First-principles data

Ru2Ir2Co5Pt [C2/m, monoclinic]; PBEsol+DMFT; theoretical band gap: 0.00 eV
Fe5Si [P-3m1, trigonal], (11-20) facet, 5.9 Å film; GGA-PBEsol; theoretical band gap: 0.00 eV
Ir2Rh [P-3m1, trigonal]; HSE06 hybrid DFT; theoretical band gap: 0.00 eV
Ba2Sr3Pd [Immm], (100) surface, 8.8 Å film; HSE06 hybrid DFT; theoretical band gap: 0.00 eV
SrMnSb2 [P4/nmm, tetragonal], (100) facet, 8.7 Å film; HSE06 hybrid DFT (remark: not the ground state); theoretical band gap: 0.00 eV
PbClI [P3m1, trigonal], free-standing 2D crystal, 4 layers; r2SCAN+rVV10; theoretical band gap: 2.77 eV
V2Co [I4/mcm]; MS2; theoretical band gap: 0.00 eV
GeSiO4 [P-421m], (001) surface, 11.2 Å film; DFT-LDA; theoretical band gap: 1.05 eV
IrPdPtAgO6 [R3]; HISS+SOC (remark: doubtful); theoretical band gap: 0.72 eV
Ag5F6 [C2/m, monoclinic], (010) facet, 14.6 Å film; HISS; theoretical band gap: 0.00 eV
RbICl [Cmcm, orthorhombic]; r2SCAN meta-GGA; theoretical band gap: 2.12 eV
Ba2CaB2Se3S3 [P1, triclinic]; M08-SO; theoretical band gap: 4.62 eV